First-principles data

Within HSE06 on r2SCAN geometries, a hydroxyl's O at interstitial H (charge +1) in amorphous Ga-Zn oxide (Ga:Zn = 2:1) (remark: such values missed their lab check; a learned potential made the glass; some sites include a lasting rearrangement of the glass) is found to have a size of the quadrupole coupling C_Q of ¹⁷O (mean over 6 sites) of 5.24 MHz, a size of the quadrupole coupling C_Q of ¹⁷O (lowest of 6 sites) of 3.39 MHz, a size of the quadrupole coupling C_Q of ¹⁷O (highest of 6 sites) of 6.58 MHz and a scatter (1σ) of the size of the quadrupole coupling C_Q of ¹⁷O (over 6 sites) of 1.22 MHz.
Within harmonic transition-state theory on r2SCAN+rVV10//rev-vdW-DF2, the elementary step CCHCHCCHCO* + * → CHCCHCHC* + CO* on Rh(211) (remark: the same calculation in rev-vdW-DF2 missed its lab check on barriers; the slab's lower magnetic state isn't used) is found to have a log10 of the forward rate constant in s⁻¹ (200 °C) of 7.1, a log10 of the forward rate constant in s⁻¹ (300 °C) of 8.3, a log10 of the forward rate constant in s⁻¹ (400 °C) of 9.1 and a log10 of the backward rate constant in s⁻¹ (300 °C, per site at unit coverages) of -0.7.
The reaction RuO4 → RuO3* + O* at a full inhibitor layer of butylphosphonic acid (bound by BuPO3H2 → PC4H10O3* + ½ H2; 5.7 per nm²) on clean Ru(0001) surface (1.57 nm² supercell) was studied in optB88-vdW//r2SCAN+rVV10 (remark: not checked against measurements; from a constrained structure, not a true saddle; includes a rearrangement of the surface; the inhibitors move aside, over an unknown barrier; the reference layer relaxed to a lower form; the top may be a constrained point on the way into the layer), where its transition-state energy (relative to the separated reactants) equals 1.65 eV and its shift of the transition-state energy by the inhibitor (inhibited less uninhibited surface, each at its best site) equals 6.21 eV.
Within r2SCAN, an O atom (bonded to 3 In at 2.00 to 2.16 Å) (the higher in coupling of 2 such) in a-In–Ga–Zn–O with cation ratio In:Ga:Zn = 3:2:1 (pristine structure from quench run 1) (remark: such values missed their lab check; a learned potential made the glass) is found to have a quadrupole coupling C_Q of ¹⁷O of 5.28 MHz and a field-gradient asymmetry η of 0.13.
Gold incorporated on the zinc sublattice in ZnInGaO4 (R3m) (modeled as ordered, charge state q = +1) was studied in PBEsol (partly with r2SCAN force constants) + T-matrix (remark: not checked against measurements; the defect's scattering is probably a little low; a weak resonance can come from the cell's size; the real, disordered material conducts heat much less well), where its resonant phonon-scattering frequency equals 1.9 THz.
a shorted capacitor of polar (Pca21) HfO2 (001) between C-ended TaC(111) electrodes (8 cation planes thick, rock-salt TaC strained to fit the film, single domain, polarization counted from cubic fluorite, at the interface that the polarization points away from) was studied in r2SCAN+rVV10 (remark: not checked against measurements; an electrode reconstructed; an interface reacted), where its areal density of contacts from the film's Hf to the electrode's C equals 14.0 per nm², its shortest length of contacts from the film's Hf to the electrode's C equals 2.30 Å, its mean length of contacts from the film's Hf to the electrode's C equals 2.52 Å, its areal density of contacts from the film's Hf to the electrode's Ta equals 20.4 per nm², its shortest length of contacts from the film's Hf to the electrode's Ta equals 3.33 Å and its mean length of contacts from the film's Hf to the electrode's Ta equals 3.76 Å.
Within ωB97M-V//ωB97X-D3(BJ), gaseous S(NH2)2 (name: diamidosulfur) is found to have a S 3p share of the orbital emptied by vertical ionization of 90 %, a H 1s share of the orbital emptied by vertical ionization of 8 % and a root-mean-square radius of the orbital emptied by vertical ionization of 1.4 Å.
Within PBEsol + Landauer transport, Zn at the Σ3 (112)[1-10] symmetric tilt grain boundary (coherent twin) in bcc Mo (occupying Mo lattice sites, 8.22 solutes per nm²) (remark: the same calculation in r2SCAN missed its lab check on pure metals' clean boundaries; may not be converged) is found to have a specific resistance added to the clean boundary's of 0.368 fΩ m², a specific resistance of 1.02 fΩ m², a mean electron reflection probability of 55.8 % and a Landauer conductance per area of 0.5485 ×10¹⁵ S/m².